Computed values

Compound & Space group & System & Functional & Remark & Result \\
\hline
YCu2O4 & I41/a & -1.5% biaxial strain in the (001) plane & vdW-DF2 & - & average DOS within approximately ±0.4 eV of the Fermi level 0.377 states/eV per atom; spin polarization ratio near the Fermi energy 28.87 %; largest atomic spin magnetic moment 0.247 Bohr magnetons \\
CSe2 (carbon diselenide) & No. 136 & at a pressure of 2 GPa, P41212 starting geometry & SOGGA11-X & - & calculated band-gap energy 3.76 eV \\
C7H4BrNSe & No. 4 & - & DD-r2SCANH & - & calculated band-gap energy 4.37 eV \\
CH4 (methane) & No. 217 & at 1.5 gigapascals & PET-MAD-S 1.6+D3(BJ) (machine-learned potential) & - & V/N 7.7 A^3/atom \\
Rh3PtAl4 & Pmmm & - & HSE & without LO-TO splitting & highest-frequency Γ mode without LO–TO splitting 337 1/cm \\
Ta2Ir & No. 139 & uniaxial [001] strain of -1% & r²SCAN & - & average DOS within approximately ±0.2 eV of the Fermi level 0.962 states/eV per atom; mean Fermi speed 3.561 10⁵ m/s; strain energy per atom 1.245 meV/atom; longitudinal stress in uniaxial tension (+) or compression (−) -2.107 GPa \\
Pb4SSe2Te & No. 160 & - & PET-MAD-S 1.6 (machine-learned potential) & - & stiffness matrix element C44 37.15 GPa; Voigt-Reuss-Hill Poisson ratio ν_VRH 0.289; longitudinal sound speed in the polycrystalline material 3.137 km/s; isotropic aggregate VS 1.708 km/s; ΘD (elastic) 182.1 K \\
HgMnBr6 & No. 12 & - & B3PW91 & - & magnetic moment 0.38 μB/atom \\